Computed values

La2CoSnO6 (P21/c) by r²SCAN+U shifted to the HSE06 gap => threshold energy for direct absorption of 1 per micrometer 4.75 eV, calculated absorption edge offset above Eg 0.44 eV, threshold energy for direct absorption of 10 per micrometer 5.55 eV, α_dir(589 nm) 0.00 per μm, ideal solar cell efficiency for a 0.5 μm thick absorber with direct absorption only 0.0 %
RhPt3 (P4/mmm) by r²SCAN => interband part of Im ε(ω) at a photon energy of 3 eV 12, interband part of Im ε(ω) at a photon energy of 5 eV 4.4